[LDA] MgCu4Sn-type MgLaNi₄, V_La⁰, 24-atom supercell: density of states N(E) averaged over approximately EF ± 0.4 eV = 1.007 states/eV per atom
[GGA-PBEsol] tetragonal MoRh₃Zn₂ (P4/mmm, #123): density of states N(E) averaged over approximately EF ± 0.2 eV = 0.611 states/eV per atom, shear modulus (VRH average) = 100.3 GPa, Hill-averaged Young's modulus = 262.1 GPa, C11 = 380.6 GPa, C12 = 126.2 GPa, C13 = 194.3 GPa
[MACE-MPA-0 (machine-learned potential)] orthorhombic PbSbO₂I (Cmcm, #63) (remark: without LO-TO splitting): maximum zone-center phonon frequency (no LO-TO splitting) = 516 cm^-1
[r²SCAN] Ca2MnPd3As4 (P-4m2), Cd substituting for Ca, 1 in 8: unit-cell parameter a = 4.171 angstrom, unit-cell parameter c = 10.95 angstrom, mean dopant–neighbour distance over the 16 closest atoms = 3.294 angstrom, volumetric strain based on volume per atom = -0.718 %
[BLYP] cubic Ba₃SnN (Pm3̄m, #221), Bi_Sn, 1-in-8 replacement: density of states N(E) averaged over approximately EF ± 0.4 eV = 1.112 states/eV per atom
[GGA-PBEsol] cubic Fe₁₂Pd₃Pt (Im3̄m, #229): formation energy referenced to the Pm3̄m phases of Fe₃Pt and Fe₃Pd = -0.978 meV/atom, shear modulus (VRH average) = 43.24 GPa, Hill-averaged Young's modulus = 120.8 GPa, highest Γ-point phonon frequency of the simulation cell = 291.1 cm^-1, ν (Hill average) = 0.397
[TM] orthorhombic TiWSi (001) (Pnma, #62), 8.0 Å thick film (remark: doubtful: it includes the strain energy of another functional's geometry): surface energy per unit area = 2.93 J m-2
[HSE12s] cubic VRh₃ (311) (Pm3̄m, #221), 4.5 Å thick film: calculated bandgap = 0.00 eV
[r²SCAN] monoclinic WMo₈Pt₃ (P2/m, #10), Pt_Mo⁰ (site 4 of 5), 24-atom simulation cell, with respect to the elemental phases: ΔEf = -0.72 eV
[rMS-RPBEl] Mg2Rh, (110) film, about 11 Å thick, with Al for the outermost Mg: work function Φ = 4.52 eV
[r²SCAN] Mg2Ag3In (P-3m1), (10-10) surface, 16.2 Å film: surface energy per unit area = 0.90 J m-2
[r²SCAN] tetragonal IrAlO₄ (I4₁md, #109), V_Ir⁰, 48-atom supercell: mean radial shift ⟨Δr⟩ of the defect's first neighbours (negative if inward) = 0.114 angstrom, displacement d_max of the most displaced host atom = 0.203 angstrom
[r2SCAN+rVV10] rhombohedral Rb₂MnHgCl₆ (101̄0) (R3̄, #148), 8.4 Å thick film (remark: not the ground state): maximum atom-resolved spin moment = 4.473 μB
[HSE] rhombohedral Ba₂NiCu (112̄0) (R3m, #160), 6.4 Å thick film: density of states N(E) averaged over approximately EF ± 0.2 eV = 0.429 states/eV per atom
[HSE] trigonal Ba₃Sc₂NbO₉ (P3̄m1, #164), Nb_Sc⁰, 30-atom simulation cell, with respect to the elemental phases (remark: doubtful: it includes the strain energy of another functional's geometry): ΔEf = -4.62 eV
[r2SCAN+rVV10] cubic TaMn (Pm3̄m, #221): cell volume per atom = 14.0 Å3/atom